DFT results

rhombohedral NaYSe2 (#166) by DFT-PBEsol -> density 4.488 g cm⁻³, mean nearest-neighbour distance 2.886 angstrom, cell parameter a 4.088 angstrom, c 20.70 angstrom, average of the 6 shortest interatomic distances from the Na site 3.004 angstrom; vs experimental value: a = 4.118, c = 20.82 Å (α-NaFeO2 type, hexagonal axes)
tetragonal HfZrC2 (#123) by DFT-PBEsol -> density 9.778 g cm⁻³, mean nearest-neighbour distance 2.319 angstrom, cell parameter a 3.280 angstrom, c 4.637 angstrom, average of the 6 shortest interatomic distances from the Zr site 2.319 angstrom
Al (Fm-3m), -2% uniaxial strain along [001] by DFT-PBEsol -> density 2.795 g cm⁻³, mean nearest-neighbour distance 2.818 angstrom, shortest bond length from Al to its first coordination sphere 2.818 angstrom, maximum first-shell Al–neighbour separation r_max 2.855 angstrom, average transverse strain 0.592 %; vs experimental value: unstrained Al (Fm-3m): density = 2.699 g/cm³ (298 K, hard drawn)
cubic Zr3Hf (#221) by DFT-PBEsol -> density 8.506 g cm⁻³, mean nearest-neighbour distance 3.148 angstrom, cell parameter a 4.453 angstrom, average of the 12 shortest interatomic distances from the Hf site 3.148 angstrom
tetragonal NbAl (#141) by DFT-PBEsol -> density 6.030 g cm⁻³, mean nearest-neighbour distance 2.765 angstrom, cell parameter a 3.910 angstrom, c 8.637 angstrom, average of the 12 shortest interatomic distances from the Nb site 2.864 angstrom
cubic RbLi3I4 (#221) by DFT-PBEsol -> density 3.770 g cm⁻³, mean nearest-neighbour distance 3.233 angstrom, cell parameter a 6.467 angstrom, avg. distance from Rb to its 6 NNs 3.233 angstrom, avg. distance from Li to its 6 NNs 3.233 angstrom
half-Heusler ScNiSb, -1.2% uniaxial strain parallel to [001] by DFT-PBEsol -> density 6.853 g cm⁻³, mean nearest-neighbour distance 2.608 angstrom, shortest bond length from Sb to its first coordination sphere 2.608 angstrom, maximum first-shell Sb–neighbour separation r_max 2.608 angstrom, average transverse strain 0.278 %
orthorhombic In2GaN3 (#71) by DFT-PBEsol -> density 8.155 g cm⁻³, mean nearest-neighbour distance 2.204 angstrom, cell parameter a 3.179 angstrom, length of lattice vector b 4.554 angstrom, c 9.603 angstrom, average of the 6 shortest interatomic distances from the In site 2.297 angstrom
rocksalt lead telluride by DFT-PBEsol -> density 8.311 g cm⁻³, mean nearest-neighbour distance 3.222 angstrom, cell parameter a 6.444 angstrom, average of the 6 shortest interatomic distances from the Pb site 3.222 angstrom; vs experimental value: density = 8.2 g/cm³ (altaite, specific gravity), a = 6.46 Å (cubic, 298 K)
tetragonal Mg2ZnTe3 (#119) by DFT-PBEsol -> density 4.360 g cm⁻³, mean nearest-neighbour distance 2.717 angstrom, cell parameter a 4.452 angstrom, average of the 4 shortest interatomic distances from the Mg site 2.776 angstrom
tetragonal WSi2C3 (#119) by DFT-PBEsol -> density 6.811 g cm⁻³, mean nearest-neighbour distance 1.918 angstrom, cell parameter a 3.102 angstrom, c 13.99 angstrom, average of the 4 shortest interatomic distances from the W site 2.038 angstrom
cubic K3NaF4 (#221) by DFT-PBEsol -> density 2.586 g cm⁻³, mean nearest-neighbour distance 2.589 angstrom, cell parameter a 5.179 angstrom, avg. distance from Na to its 6 NNs 2.589 angstrom, avg. distance from K to its 6 NNs 2.589 angstrom
body-centered cubic potassium, -2.4% (110) biaxial strain by DFT-PBEsol -> density 0.941 g cm⁻³, mean nearest-neighbour distance 4.410 angstrom, shortest bond length from K to its first coordination sphere 4.410 angstrom, maximum first-shell K–neighbour separation r_max 4.543 angstrom, εzz (z normal to the (110) plane) 1.974 %; vs experimental value: unstrained K (Im-3m): density = 860 kg/m³ (at STP)
zinc-blende SiGe (F-43m), -1% biaxial strain in the (001) plane by DFT-PBEsol -> density 3.989 g cm⁻³, mean nearest-neighbour distance 2.388 angstrom, shortest bond length from Ge to its first coordination sphere 2.388 angstrom, maximum first-shell Ge–neighbour separation r_max 2.388 angstrom, εzz (z normal to the (001) plane) 0.756 %
cubic HfZr3C4 (#221) by DFT-PBEsol -> density 8.237 g cm⁻³, mean nearest-neighbour distance 2.327 angstrom, cell parameter a 4.654 angstrom, avg. distance from Zr to its 6 NNs 2.327 angstrom, avg. distance from Hf to its 6 NNs 2.327 angstrom
cubic Ba (barium) (#225) by DFT-PBEsol -> density 3.918 g cm⁻³, mean nearest-neighbour distance 4.350 angstrom, cell parameter a 6.152 angstrom, average of the 12 shortest interatomic distances from the Ba site 4.350 angstrom; vs experimental value: Ba (Im-3m): density = 3.594 g/cm³ (at STP)